Simulation summary

a-InGaZnO4 obtained at a quenching rate of 3 K ps⁻¹, metal with a share of the trapped electrons at interstitial H (charge -1; with two electrons trapped on metals) / HSE06 ΔSCF on r2SCAN geometries (remark: not checked against measurements; a learned potential made the glass; without the cell's charged background, about 0.2 eV higher per unit of positive charge; some sites may ionize in a larger cell; most sites include a lasting rearrangement of the glass; most sites are probably less stable than at charge +1) / core-level Ga 2p binding-energy shift (relative to its element's mean in the defect-free film, mean over 10 sites where that is Ga) -0.48 eV / core-level Ga 2p binding-energy shift (relative to its element's mean in the defect-free film, lowest of 10 sites where that is Ga) -1.18 eV / core-level Ga 2p binding-energy shift (relative to its element's mean in the defect-free film, highest of 10 sites where that is Ga) -0.10 eV / core-level Zn 2p binding-energy shift (relative to its element's mean in the defect-free film, mean over 5 sites where that is Zn) -0.06 eV / core-level Zn 2p binding-energy shift (relative to its element's mean in the defect-free film, lowest of 5 sites where that is Zn) -0.27 eV / core-level Zn 2p binding-energy shift (relative to its element's mean in the defect-free film, highest of 5 sites where that is Zn) 0.07 eV
one Mg atom dissolved in the fluorosilicate dielectric (SiOF) with 7% F, Fermi level at mid-gap / DD-PBE0 on r2SCAN geometries (remark: not checked against measurements; the glass is a bond-switching model) / most stable charge state 2 e
reaction Ru(CH2CHCHCH2)(PhEt)* → Ru(cyclo[C(CH2CH2)CHCHCHCHCH])(CH2CHCHCH2)* + H* on Ru(10-15), PhEt: ethylbenzene / rev-vdW-DF2 (remark: this method puts whole depositions too far uphill; a bond is so stretched that an adsorbate may be little more than its pieces) / reaction energy (each species adsorbed separately) -1.38 eV
single Cu adatom on monolayer MoS2 under 3% of biaxial tension / transition-state theory on rev-vdW-DF2 with r2SCAN+rVV10's prefactor (remark: the same calculation in r2SCAN+rVV10 missed its lab check on barriers) / rate per path of hopping in the easiest direction (25 °C) 6.5e+07 s⁻¹ / rate per path of hopping in the easiest direction (100 °C) 5.8e+08 s⁻¹ / rate per path of hopping in the easiest direction (250 °C) 7.2e+09 s⁻¹ / rate per path of hopping in the easiest direction (400 °C) 2.9e+10 s⁻¹
gas-phase dissociative electron attachment e⁻ + ZrF4(SMe2) → ZrF3(SMe2)⁻ + F / PBE0-D3(BJ)//ωB97X-D3(BJ) (remark: not checked against measurements; a ground state's spin is unsure) / thermochemical threshold energy at 0 K 6.22 eV
(101) face of alpha-cristobalite SiO2 carrying 4.9 hydroxyls per square nanometre as single silanols, Nb atom (bonded to 5 F, and to O of the surface) of intact adsorbed NbF5, coverage 0.61 per nm² / r2SCAN ΔSCF on r2SCAN+rVV10 geometries (remark: not checked against measurements; less sure, as electrons probably drifted into a level that the hole pulls down; less sure for a transition metal in a compound) / core-level Nb 3d5/2 binding-energy shift (relative to Nb bonded to 5 F in gaseous NbF5) -1.22 eV / final-state (screening) part of the Nb 3d5/2 shift (relative to Nb bonded to 5 F in gaseous NbF5) -0.95 eV
Lu-substituted polar orthorhombic Hf0.5Zr0.5O2 with Lu on 6.25% of cation sites and 1.56% of the O sites vacant to compensate it, stress-free, one quasi-random Hf15Zr15Lu2O63 cell, single domain, axis 1 the long one and 3 along the polarization as counted from fluorite / r2SCAN+rVV10 (remark: not checked against measurements) / elastic constant C11 379 GPa / elastic constant C22 390 GPa / elastic constant C33 385 GPa / elastic constant C23 129 GPa / elastic constant C13 118 GPa / elastic constant C12 152 GPa
Al(Me-amd)Cl2 adsorbed on Al/Ni-terminated NiAl(110), Me-amd: N,N'-dimethylacetamidinate / RPBE//rev-vdW-DF2 (remark: the same calculation in rev-vdW-DF2 missed its lab check) / adsorption energy (negative if bound) 0.12 eV / formation energy (against Al(s), CH4(g), NH3(g), HCl(g) and H2(g)) 2.12 eV
Ir(111) with a quarter monolayer of O adsorbed at fcc hollows in a (2×2) pattern, N atom (in C6H14NSi; bonded to 2 C and Si) of reacted SiH3(NiPr2) (split into C6H14NSi (on Ir and O), 2 × H (on Ir) and OH (with O from the slab, with no bond to the surface)), coverage 0.98 per nm² / r2SCAN+rVV10 (remark: other products may be lower) / shortest bond length N-C 1.48 Å / longest bond length N-C 1.49 Å / bond length N-Si 1.70 Å / height above the adsorbate-free surface's top heavy atom 2.1 Å
rhombohedral GeTe, interstitial Cl atom / DD-RSH-CAM (remark: a lower state may be missing; this method missed its lab check) / highest stable charge 0.00 e
monoclinic ZrO2 in P21/c, interstitial O, charge 0, at a 3-fold site of O, C1 symmetry, local vibrational mode: the only one, mainly a stretch of O-O / r²SCAN (remark: its lab check passed, but had no case like this) / harmonic wavenumber 928 cm-1 / harmonic wavenumber (¹⁸O in place of ¹⁶O at the defect's O) 902 cm-1 / harmonic wavenumber (¹⁸O in place of ¹⁶O at an O 1.48 Å from the defect's O) 901 cm-1
Cu(hfac) adsorbed on Cu(111), hfac: hexafluoroacetylacetonate / rev-vdW-DF2 / net Bader charge on the adsorbate -0.32 e / work function change on adsorption (one adsorbate per 1.41 nm²) 0.28 eV / highest harmonic wavenumber of the adsorbate 3157 cm-1
intergranular Si in bcc Mo (Σ19 (116)[1-10] symmetric tilt boundary), 1.63 solute atoms per nm² / PBEsol (remark: the same calculation in r2SCAN missed its lab check) / segregation energy from its most stable site in bulk Mo (negative if bound) (most stable site) -1.51 eV
tetragonal (P42/nmc) HfO2 with Ba on 3.12% of the cation sites and compensating vacancies on 1.56% of the O sites, clamped to the polar phase's (001) plane at +1% biaxial strain, in its own lowest orientation, one quasi-random Hf31BaO63 cell / r2SCAN+rVV10 (remark: the tetragonal cell is distorted, and is tetragonal only on average) / volume per cation site 34.08 Å³ / mean in-plane stress (positive if tensile) 4.5 GPa
gas-phase ion-pair formation e⁻ + AlMe(PH3) → Al(PH3)⁺ + CH3⁻ + e⁻ / CCSD(T)//ωB97X-D3(BJ) (remark: not checked against measurements) / thermochemical threshold energy at 0 K 8.22 eV
the reaction CH2NH2* → CH2NH* + H* on Si-terminated tetragonal MoSi2(112) / harmonic transition-state theory on r2SCAN+rVV10//rev-vdW-DF2 (remark: the same calculation in rev-vdW-DF2 missed its lab check on barriers; the surface itself rearranges) / log10 of the forward rate constant in s⁻¹ (200 °C) 3.3 / log10 of the forward rate constant in s⁻¹ (300 °C) 5.0 / log10 of the forward rate constant in s⁻¹ (400 °C) 6.1 / log10 of the backward rate constant in s⁻¹ (300 °C, per site at unit coverages) 1.0